First-principles data

crystal & case & functional & remark & E$_{bind}$ (> 0 is attractive) for (S$_{\mathrm{O}}$–O$_{\mathrm{i}}$)$^{0}$ from S$_{\mathrm{O}}^{0}$ + O$_{\mathrm{i}}^{0}$ [eV] \\
\hline
baddeleyite-type hafnium oxide & complex of a S-for-O substitution and the O self-interstitial (S$_{\mathrm{O}}$–O$_{\mathrm{i}}$) & DFT (r2SCAN) & S_O–O_i(0) has rearranged away from the named sites & 1.96 \\